Computed values

ordered TaAs₀.₇₅P₁.₂₅ (space group P1) was studied in SCAN+rVV10, where its formation energy equals -0.6 eV per atom.
Li₂Na₂Cl₃Br (space group P4/mmm) was studied in BEEF-vdW, where its bulk modulus equals 26 GPa.
Within DFT (PBEsol), ScAgSe₂ (space group I4̄2d) is found to have a lowest optical phonon at the zone centre (negative if imaginary) of 14.67 cm⁻¹, a mean electronic relative permittivity of 7.536 and a long-wavelength refractive index (mean over directions) of 2.745.
VP₂ (space group C2/m) (under uniaxial strain of -1.6% in the [001] direction) was studied in PET-MAD-S 1.6 (machine-learned potential), where its volume equals 13 Å³ per atom.
F (space group R3̄m) (P = 1 GPa) was studied in HSE06+D3, where its lowest optical phonon at the zone centre (negative if imaginary) equals 34.30 cm⁻¹.
Hf₃SnO₈ (space group Immm) was studied in DFT (r2SCAN) (remark: doubtful: two programs disagree under PBEsol), where its mean lattice thermal conductivity at 300 K equals 21.07 W/(m K) and its mean lattice thermal conductivity at 300 K with a single isotope of each element equals 21.27 W/(m K).
Within DFT (PBEsol), V2GeN (space group P63/mmc) is found to have an elastic constant C33 of 323.4 GPa, an elastic constant C44 of 136.2 GPa, a Poisson's ratio (Hill average) of 0.302, a longitudinal speed of sound in a polycrystal of 6.989 km/s, a transverse speed of sound in a polycrystal of 3.723 km/s and an elastic Debye temperature of 550.7 K.
Within DFT (PBEsol), Al₅Rh₄Ta (space group P4/mmm) is found to have a bulk modulus of 199 GPa.